Simulation summary

Compound; Symmetry; Case; Theory; Remark; Result
SnSiS₂Te₂; No. 4; -; r²SCAN+D3(BJ); doubtful; hole effective mass (harmonic mean over directions) 1.765 m_0
KPtO6I; P312; -; PBEsol; doubtful; hole effective mass (harmonic mean over directions) 5.593 m_0
RuAsSe; P21; -; PBEsol; -; "hole effective mass (harmonic mean over directions) 0.783 m_0; shear modulus (VRH average) 97.61 GPa; Hill-averaged Young's modulus 241.7 GPa; Poisson's ratio from the Hill-averaged bulk and shear moduli 0.238; longitudinal sound speed in the polycrystalline material 5.905 km/s"
Re₂STe₃; No. 2; -; r²SCAN+D3(BJ)-ATM; -; hole effective mass (harmonic mean over directions) 0.559 m_0
Cd3HgSeS3; Amm2; -; WC; -; "hole effective mass (harmonic mean over directions) 0.165 m_0; formation energy referenced to the Amm2 phases of Cd₃HgS₄ and Cd₃HgSe₄ 3.558 meV atom⁻¹"
Cs₂KRbHg₂Te₂; No. 93; -; r²SCAN; -; "hole effective mass (harmonic mean over directions) 0.818 m_0; formation energy referenced to the P4222 phases of CsRbHgTe and CsKHgTe 7.525 meV atom⁻¹"
YVO₄; No. 141; -; HSE06; -; hole effective mass (harmonic mean over directions) 4.139 m_0
Ca₂AlBiO₆; No. 14; -; r²SCAN+D3(BJ)-ATM; -; hole effective mass (harmonic mean over directions) 2.941 m_0
SnZnSSe; R3m; sheet, 3 layers; rev-vdW-DF2; -; hole effective mass (harmonic mean over directions) 1.709 m_0
Sb2TaVO8; Cm; -; PBEsol; -; hole effective mass (harmonic mean over directions) 4.341 m_0
Mg₂Ge₂PSb₃; No. 5; -; PBEsol+D3; -; hole effective mass (harmonic mean over directions) 0.108 m_0
Pb₅S₃SeTe; No. 44; -; HISS+SOC; doubtful: the gap is so narrow that the bands may be inverted; hole effective mass (harmonic mean over directions) 0.066 m_0